formula, symmetry, functional, result
Ag₃Mg₂SbO₆, P3₁12, DFT-r2SCAN, Ag RMS displacement per axis at 0 K 0.042 Å; Mg RMS displacement per axis at 0 K 0.050 Å; Sb RMS displacement per axis at 0 K 0.029 Å; O RMS displacement per axis at 0 K 0.052 Å
β-bismuth(III) arsenate, -, DFT-r2SCAN, computed min. direct gap (incl. SOC) 3.16 eV